Computed values

We ran HSE06 on oxygen-site sulfur adjacent to hafnium-site titanium in monoclinic HfO2 (P21/c, #14) (S = 1/2 center of charge +1 and roughly C1 symmetry, on the O site coordinated by 3 Hf at 2.08 Å on average) (remark: this charge is never the stable one) and found that its N↑ − N↓ summed over all Hf atoms is 0.03 electrons, its N↑ − N↓ summed over all O atoms is 0.45 electrons, its N↑ − N↓ summed over all S atoms is 0.51 electrons and its N↑ − N↓ summed over all Ti atoms is 0.01 electrons.